## cubic ruthenium monoaluminide (RuAl) in Pm-3m, constant hydrostatic P = 8 GPa, tension ∥ [100], other σij relaxed, σ and ε referenced to the state under P alone
r2SCAN meta-GGA results
length of the most stretched Ru–Ru bond at 12.5% tensile strain: 3.316 Å
length of the most stretched Ru–Ru bond at 15% tensile strain: 3.390 Å
length of the most stretched Ru–Ru bond at 16.3% tensile strain: 3.429 Å
length of the most stretched Ru–Ru bond at 17.5% tensile strain: 3.464 Å
length of the most stretched Ru–Ru bond at 18.1% tensile strain: 3.482 Å
length of the most stretched Ru–Ru bond at 18.8% tensile strain: 3.500 Å